AM05 run on GaAl3Sb2As2 (Amm2) finished: formation energy per atom = -0.2 eV/atom
r2SCAN run on beta-cristobalite silicon(IV) oxide (I-42d), vanadium-on-Si substitution, 1 in every 16 substituted finished: total spin magnetic moment of the cell = 1 μB, largest on-site spin moment = 0.804 μB
r2SCAN run on CaLa4Zn5 (P4/mmm) finished: D(E) averaged from about 0.2 eV below to about 0.2 eV above EF = 0.870 states/eV per atom
r2SCAN run on stannite-type copper cobalt tin selenide, Pb_Cu defect, 1 in every 8 substituted finished: cell parameter a = 5.733 Å, c = 11.52 Å, average distance from the dopant site to its 4 nearest neighbors = 2.847 Å, ΔV/V (per-atom volumes) = 4.697 %
HISS run on Mg2Cd3Se2Te3 (100) (Imm2), 6.7 Å thick (remark: doubtful: the cells may differ in a second way, such as a distortion that only some of them made, so their differences needn't come from the stated change) finished: computed smallest direct gap = 2.588 eV
r2SCAN run on Nb2TiVO8 (Imm2), F_O defect (site 1 of 4), 1 in every 24 substituted finished: energy of substitution = -0.3 eV
LAK run on Ag2PdO2 (010) (Immm), 4.5 Å thick finished: work function = 5.0 eV
MACE-MPA-0+D3(BJ) (machine-learned potential) run on FeC6Sn2N6 (P-3) (remark: doubtful: it relaxed to a cell whose proportions differ from the given one's by over 8%) finished: average volume per atom = 16 A^3/atom
MACE-MPA-0 (machine-learned potential) run on TaNbW2 (F-43m), Ti substituting for Nb, 1 in 8 finished: energy of substitution = 0.1 eV
PBEsol run on La2Pd4AgSb3 (P-4m2) finished: D(E) averaged from about 0.4 eV below to about 0.4 eV above EF = 0.444 states/eV per atom
HSE06 run on Zr2CoGa3, thin (10-10)-oriented layer, ~9 Å thick, indexed on the ordered crystal's axes finished: work function = 3.7 eV
SCAN+rVV10 run on Zr2VAl3 (R-3m), Ge_Al defect, 1 in every 12 substituted (remark: doubtful: it includes the strain energy of another functional's geometry) finished: energy of substitution = -0.5 eV
PET-OMat-S (machine-learned potential) run on FePd2S2 (Ibam) finished: Debye temperature from elastic constants = 292.2 K
r2SCAN run on BaLaFeO4 (100) (I4mm), 7.5 Å thick finished: largest on-site spin moment = 3.988 μB
HISS run on BaCuBi (P-6m2) (remark: doubtful) finished: computed band gap Eg = 0.4 eV
LDA run on Sr2Ti2As2OF2 (100) (I4/mmm), 6.0 Å thick (remark: doubtful: it includes the strain energy of another functional's geometry) finished: surface energy = 1.4 J/m^2
PBEsol run on ScHf4N5 (C2/m), O_N defect (site 1 of 3), 1 in every 15 substituted finished: energy of substitution = -0.9 eV
PBEsol run on Pt5Cu3 (P1), Co substituting for Pt (site 4 of 5), 1 in 15 finished: D(E) averaged from about 0.4 eV below to about 0.4 eV above EF = 0.911 states/eV per atom, near-EF spin polarization = -11.55 %, total spin magnetic moment of the cell = 2.699 μB, largest on-site spin moment = 1.881 μB
mBEEF run on Cu2Sb-type MnAlGe (P4/nmm), Si substituting for Al, 1 in 8 finished: D(E) averaged from about 0.4 eV below to about 0.4 eV above EF = 0.371 states/eV per atom, near-EF spin polarization = 29.25 %, total spin magnetic moment of the cell = 19.47 μB, largest on-site spin moment = 2.671 μB
PBEsol run on iron thiochromite (001) (C2/m), 15.3 Å thick (remark: doubtful) finished: magnetization M = 0.3 Bohr magnetons per atom
r2SCAN run on In2GaBAs4 (Pmm2), S_As defect (next to 2 B), 1 in every 16 substituted finished: energy of substitution = -0.8 eV
PBEsol run on Li2ClBr (I-42d), Te_Cl defect, 1 in every 8 substituted finished: total spin magnetic moment of the cell = 1 μB, largest on-site spin moment = 0.339 μB
PET-OMat-S (machine-learned potential) run on LaCoAs2 (I4/mmm), neutral V_As defect (4-fold site), 32-atom supercell, referenced to the pure elements finished: ΔEf = 3.5 eV
HSE06 run on AuAg4Sn, (010) film, about 9 Å thick (on the ordered crystal's own axes) finished: computed band gap Eg = 0.0 eV